Computed values

1. BaNi3(CO3)4 [R32]: r²SCAN+U field gradient Vzz (Ba) -11.8 ×10²¹ V/m², field gradient's asymmetry (Ba) 0.00, quadrupole coupling size (Ba) 67.3 MHz, highest NQR line (Ba) 33.7 MHz, field gradient Vzz (Ni) 1.48 ×10²¹ V/m², field gradient's asymmetry (Ni) 0.07
2. La9In2Al [P4/mmm]: DFT (r2SCAN) field gradient Vzz (In) 0.83 ×10²¹ V/m², field gradient's asymmetry (In) 0.00, quadrupole coupling size (In) 15.5 MHz, highest NQR line (In) 2.58 MHz, field gradient Vzz (Al) -0.27 ×10²¹ V/m², field gradient's asymmetry (Al) 0.00
3. KCd3Cl7·4H2O [P21/m]: r²SCAN+rVV10 field gradient Vzz (K) -1.03 ×10²¹ V/m², field gradient's asymmetry (K) 0.41, quadrupole coupling size (K) 1.49 MHz, highest NQR line (K) 0.768 MHz
4. SrGaAlTe4 [P4/nbm]: r²SCAN+rVV10 field gradient Vzz (Te) -30.4 ×10²¹ V/m², field gradient's asymmetry (Te) 0.60
5. Zr2CrRh [P4/mmm]: DFT (r2SCAN) field gradient Vzz (Zr) -0.56 ×10²¹ V/m², field gradient's asymmetry (Zr) 0.00, quadrupole coupling size (Zr) 2.37 MHz, highest NQR line (Zr) 0.710 MHz, field gradient Vzz (Cr) 2.29 ×10²¹ V/m², field gradient's asymmetry (Cr) 0.00
6. Sc2IrIn [P4/mmm]: DFT (r2SCAN) field gradient Vzz (Sc) 0.13 ×10²¹ V/m², field gradient's asymmetry (Sc) 0.00, quadrupole coupling size (Sc) 0.684 MHz, highest NQR line (Sc) 0.146 MHz, field gradient Vzz (In) -7.86 ×10²¹ V/m², field gradient's asymmetry (In) 0.00
7. TlCaPS4 [P21/m]: r²SCAN+rVV10 field gradient Vzz (P) -0.44 ×10²¹ V/m², field gradient's asymmetry (P) 0.20
8. KSrF3 [Pnma]: DFT (r2SCAN) field gradient Vzz (K) -1.62 ×10²¹ V/m², field gradient's asymmetry (K) 0.86, quadrupole coupling size (K) 2.36 MHz, highest NQR line (K) 1.31 MHz, field gradient Vzz (Sr) 2.40 ×10²¹ V/m², field gradient's asymmetry (Sr) 0.21
9. Fe2Al9 [P21/c]: DFT (r2SCAN) field gradient Vzz (Fe) -1.48 ×10²¹ V/m², field gradient's asymmetry (Fe) 0.92
10. BaAl2P2 [P21/c]: DFT (r2SCAN) field gradient Vzz (Ba) -3.91 ×10²¹ V/m², field gradient's asymmetry (Ba) 0.73, quadrupole coupling size (Ba) 22.3 MHz, highest NQR line (Ba) 12.1 MHz
11. Na3Ni3AsO8 [P-1]: r²SCAN+U field gradient Vzz (As) -6.50 ×10²¹ V/m², field gradient's asymmetry (As) 0.37, quadrupole coupling size (As) 48.9 MHz, highest NQR line (As) 25.0 MHz
12. PbOsBr6 [C2/c]: r²SCAN+rVV10 field gradient Vzz (Pb) 9.08 ×10²¹ V/m², field gradient's asymmetry (Pb) 0.28
13. CaCd2Br6 [C2/m]: r²SCAN+rVV10 field gradient Vzz (Ca) 0.67 ×10²¹ V/m², field gradient's asymmetry (Ca) 0.51, quadrupole coupling size (Ca) 0.661 MHz, highest NQR line (Ca) 0.138 MHz, field gradient Vzz (Cd) 1.22 ×10²¹ V/m², field gradient's asymmetry (Cd) 0.02
14. CuNi2Se4 [Fd-3m]: DFT (r2SCAN) field gradient Vzz (Cu) 0.00 ×10²¹ V/m², field gradient Vzz (Ni) -1.82 ×10²¹ V/m², field gradient's asymmetry (Ni) 0.00, quadrupole coupling size (Ni) 7.12 MHz, highest NQR line (Ni) 3.56 MHz, field gradient Vzz (Se) 0.11 ×10²¹ V/m²
15. Sr2Cu [Pnma]: r²SCAN+rVV10 field gradient Vzz (Cu) 3.64 ×10²¹ V/m², field gradient's asymmetry (Cu) 0.83, quadrupole coupling size (Cu) 19.3 MHz, highest NQR line (Cu) 10.7 MHz
16. K2BaBe2H8 [R-3m]: DFT (r2SCAN) field gradient Vzz (K) 1.32 ×10²¹ V/m², field gradient's asymmetry (K) 0.00, quadrupole coupling size (K) 1.93 MHz, highest NQR line (K) 0.965 MHz, field gradient Vzz (Ba) -5.67 ×10²¹ V/m², field gradient's asymmetry (Ba) 0.00